Computed values

Crystal & Symmetry & System & Theory & Remark & Result \\
\hline
CaCo2As2 & I4/mmm & neutral As-on-Co antisite, 25-atom cell, from the pure elements & SevenNet-0 (machine-learned potential) & - & defect formation energy 1.25 eV \\
ordered Sn1.5Ge1.5N4 & R-3m & - & DFT (PBEsol) & - & calculated maximum bandgap in the neighbourhood of the Fermi energy 0.899 eV; calculated occupied-unoccupied gap 0.899 eV \\
ordered Ge1.5Si1.5N4 & P-6 & N-site C (C_N) (next to 1 Ge and 2 Si), 1 in 24 & DFT (PBE) & - & unit-cell parameter a 7.909 angstrom; lattice constant c 3.030 angstrom; mean dopant–neighbour distance over the 3 closest atoms 1.863 angstrom; volume change per atom 0.885 % \\
(0 0 1)-oriented intermetallic RuCo4 surface & C2/m & 15.8 Å film & vdW-DF-C09 & - & calculated bandgap energy 0.00 eV \\
wurtzite InN & P63mc & (11-20) surface, 9.0 Å film & LAK & doubtful: it includes the strain energy of another functional's geometry & surface energy per unit area 1.52 J/m² \\
tantalum molybdenum nitride TaMoN2 & P3m1 & (11-20)-oriented surface, 7.7 Å film & DFT (PBE) & - & N(E) within ~0.2 eV of E_F 0.448 states/eV per atom \\
magnesium hafnium oxide MgHf2O5 & Cmcm & (0 0 1)-oriented surface, 10.5 Å film & DFT (PBE) & - & ionization potential 5.43 eV \\
intermetallic Pt2Al3 & P-3m1 & neutral Pt vacancy (V_Pt), 45-atom cell & vdW-DF-cx & - & N(E) within ~0.4 eV of E_F 0.211 states/eV per atom \\
ordered Ta0.5Nb0.5Te2 & P-6m2 & neutral Ta vacancy (V_Ta), 24-atom cell, from the pure elements & DFT-LDA & doubtful: it includes the strain energy of another functional's geometry & defect formation energy 2.06 eV \\
(1 0 0)-oriented Ti2CSi surface & Imm2 & 5.9 Å film & DFT (PBEsol) & - & N(E) within ~0.2 eV of E_F 0.947 states/eV per atom \\
Sn3S4Se2 & Cm & isolated sheet, 1 layer & PET-OMAD-S+D3(BJ) (machine-learned potential) & - & formation energy -0.38 eV/atom \\
ordered InTe0.5S0.5 & - & isolated sheet & CHGNet 0.3.0 (machine-learned potential) & doubtful: the cell and its end members may not have kept one structure & mixing energy relative to isostructural InTe and InS sheets 9.704 meV atom⁻¹ \\